{"formula": "hexagonal Hf₆GaP₂", "sg": "P-62m", "xc": "r2SCAN", "C11 [GPa]": 265, "C12 [GPa]": 97.3, "C13 [GPa]": 96.6, "C33 [GPa]": 219, "C44 [GPa]": 97.9}